Computed values

Compound, Space group, Case, Theory, Remark, Result
TiV4W intermetallic, F-43m, "Nb at the W position, site fraction 1/4", PBEsol, -, substitution energy E_sub 0.3 eV
Ta3AlC2 MAX phase, -, "Bi at the Al position, site fraction 1/8", r2SCAN+SOC, doubtful: it includes the strain energy of another functional's geometry, substitution energy E_sub 2.9 eV
Ru5Pt3, Cmm2, "neutral Ru vacancy (next to 5 Pt and 7 Ru), 32-atom cell, Ru-rich", r²SCAN, -, defect formation energy 1.0 eV
PdSn intermetallic, P63/mmc, "(10-10) surface plane, thickness t = 10.6 Å", r²SCAN, -, E_surf 1.0 J m⁻²
TiRh intermetallic, -, "(001) slab, roughly 8 Å in thickness, outermost Rh sites occupied by Ir", r²SCAN, -, work function 4.5 eV
silver tin selenide Ag4SnSe5, I4/m, -, LDA, doubtful: it includes the strain energy of another functional's geometry, ΔEf -0.1 eV atom⁻¹
PbSn2S2Se (110) surface, Cmc21, thickness t = 17.0 Å, r²SCAN, "doubtful: the cells may differ in a second way, such as a distortion that only some of them made, so their differences needn't come from the stated change", EA 3.4 eV
Sr2IrNiO6, I4/m, "(100) surface, 8.2 Å film", LDA, doubtful, work function 5.3 eV